Computed values

Task: estimate the r²SCAN result for Sn₂Ge₂BSi₇ (Cm) (far pair).
Answer: calculated gap between filled and empty levels 0.000 eV

Q: What does r²SCAN+D3(BJ)-ATM give for the (1 0 0) surface of potassium silver vanadium oxide KAg₂VO₄ (I-42m) (11.6 Å film)?
A: The ionization energy is 5.44 eV.

Q: What does AM05 give for a Ta-on-Hf substitution in ordered Hf₀.₅Ti₁.₅SiC₃ (P3m1) (1 in 4) (remark: doubtful: the moment doesn't fit the electron count, so bands are partly filled on this k-mesh)?
A: The net spin moment of the cell is 0.513 μB and the largest spin moment on one atom is 0.038 μB.

Q: What does PET-MAD-S 1.6 (machine-learned potential) give for the (010) surface of ZnBi2F8 (C2/m) (11.0 Å film)?
A: The surface energy is 0.47 J/m².

Task: estimate the r²SCAN+D3(BJ)-ATM result for IrSbAs (P2₁/c).
Answer: volume 19.7 Å³ per atom

Q: What does HSE06 give for a Ta-on-Y substitution (site 1 of 3) in Y₅Ag intermetallic (P4/mmm) (1 in 20) (remark: doubtful)?
A: The substitution energy is 1.21 eV.

Q: What does PBEsol give for Pt₂Ag₅ intermetallic (C2/m)?
A: The calculated band gap is 0.00 eV.

Q: What does r²SCAN give for the (100) surface of Ni3Sb (I4/mmm) (9.2 Å film)?
A: The density of states within about 0.2 eV of the Fermi level is 1.143 states/eV per atom.

Task: estimate the PBEsol result for a Ba-on-Sr substitution (site 3 of 3) in ordered Sr₀.₇₅Ca₀.₂₅FeO₃ (Amm2) (1 in 6).
Answer: substitution energy 0.57 eV

Task: estimate the LDA+SOC result for a Fe-on-vanadium substitution in L12 Rh₃V (25% Fe).
Answer: density of states within about 0.4 eV of the Fermi level 0.877 states/eV per atom, net spin moment of the cell 3.574 μB, largest spin moment on one atom 2.888 μB and largest orbital moment on one atom, in size 0.062 μB

Q: What does r²SCAN give for Hf substituting for Sn in kesterite Cu2ZnSnSe4 (I-4) (1 in 4)?
A: The lattice constant a is 5.698 Å, the lattice constant c is 11.37 Å, the mean distance from the doped site to its 4 nearest neighbours is 2.536 Å and the change in volume per atom is -0.174 %.

Task: estimate the PBEsol result for a neutral Sn-on-Zn antisite in SnZnSe2 (Pmmn) (32-atom cell, from the pure elements).
Answer: formation energy 1.14 eV

Q: What does HSE06 give for the (0 0 1) surface of perovskite ScYO₃ (5.4 Å film)?
A: The mean distance to the nearest neighbour is 2.060 Å, the distance between the film's outermost nuclei is 4.233 Å and the shortest distance between two atoms is 1.991 Å.

Q: What does r²SCAN give for the (1 1 0) surface of gold silicide Au₄Si (I-42m) (8.0 Å film) (remark: doubtful)?
A: The work function is 4.47 eV.

Task: estimate the r²SCAN result for a neutral B interstitial in FePd3 (P63/mmc) (24-atom cell).
Answer: density of states within about 0.4 eV of the Fermi level 0.623 states/eV per atom, spin polarisation near the Fermi level -54.85 %, net spin moment of the cell 25.75 μB and largest spin moment on one atom 3.584 μB

Q: What does PBEsol give for Fe (I4/mmm)?
A: The lattice constant a is 2.409 Å and the lattice constant c is 3.400 Å.

Q: What does HISS give for the (1 1 0) surface of ordered GaP₀.₅Sb₀.₅ (I-42d) (8.2 Å film)?
A: The electron affinity is 3.82 eV.

Task: estimate the r²SCAN result for the neutral O interstitial in ordered W₀.₅Mo₀.₅ (R3) (32-atom cell).
Answer: density of states within about 0.4 eV of the Fermi level 0.537 states/eV per atom

Q: What does r²SCAN give for a neutral Mg vacancy defect (next to 6 Ga, 2 In and 4 Mg) in Mg₆InGa₅ intermetallic (C2/m) (24-atom cell, from the pure elements)?
A: The formation energy is 0.60 eV.

Q: What does r²SCAN give for the (0 0 1) surface of titanium molybdenum carbide Ti₄MoC₄ (I4/m) (4.3 Å film)?
A: The calculated band gap is 0.00 eV.

Q: What does SCAN0 give for an As-on-S substitution (4-fold site) in Bi₂MnMgS₄Br₂ (C2/m) (1 in 12) (remark: not the ground state)?
A: The calculated gap between filled and empty levels is 1.479 eV, the net spin moment of the cell is 14 μB and the largest spin moment on one atom is 4.554 μB.

Task: estimate the PBEsol result for a C-on-S substitution (site 2 of 2) in ordered Hf₀.₅Zr₁.₅S₃ (C2/m) (1 in 18) (remark: doubtful: the cells may differ in a second way, such as a distortion that only some of them made, so their differences needn't come from the stated change).
Answer: density of states within about 0.4 eV of the Fermi level 0.361 states/eV per atom

Task: estimate the r²SCAN result for the zinc manganese oxide ZnMn₃O₇ (R-3) (remark: not the ground state).
Answer: calculated widest gap near the Fermi level 1.987 eV and calculated gap between filled and empty levels 1.987 eV

Task: estimate the r²SCAN result for Ga substituting for V in CaV2O6 (C2/m) (1 in 6).
Answer: calculated widest gap near the Fermi level 1.767 eV and calculated gap between filled and empty levels 1.352 eV

Measurements on CsH (Fm-3m) find a band gap of 4.4 eV (at zero pressure).
Task: estimate the HSE06 result for the (1 1 0) surface of CsCl-type CsH (Pm-3m) (7.9 Å film).
Answer: calculated smallest direct gap 3.419 eV

Task: estimate the HSE06 result for the (11-20) surface of sodium lutetium selenide NaLuSe₂ (R-3m) (4.0 Å film).
Answer: surface energy 0.55 J/m²

Q: What does LAK give for the (100) surface of CsAlTe2 (I4/mcm) (4.5 Å film)?
A: The ionization energy is 5.11 eV.

Q: What does r²SCAN give for Al5P4Sb (I-4)?
A: The calculated band gap is 1.72 eV.

Task: estimate the PBEsol result for a Ge-on-W substitution (5-fold site) in lanthanum tungsten oxide La₂W₂O₉ (P-1) (1 in 4) (remark: doubtful: the cell isn't fully relaxed).
Answer: substitution energy 6.14 eV

Task: estimate the PBEsol result for the rubidium manganese chromium sulfide RbMn₂Cr₃S₈ (Cm).
Answer: density 4.180 g/cm³, mean distance to the nearest neighbour 2.389 Å, lattice constant a 17.45 Å, lattice constant b 3.387 Å, lattice constant c 8.445 Å and β of the conventional cell 104.6 °

Task: estimate the r²SCAN+SOC result for the (110) surface of Hf2CN (P4/nmm) (6.8 Å film).
Answer: work function 2.78 eV

Task: estimate the r²SCAN result for a Ga-on-Ge substitution (8-fold site) in lanthanum scandium rhodium germanide La₂ScRh₄Ge₃ (C222) (1 in 9).
Answer: lattice constant a 5.918 Å, lattice constant b 5.920 Å, lattice constant c 10.93 Å, mean distance from the doped site to its 8 nearest neighbours 2.805 Å and change in volume per atom 0.235 %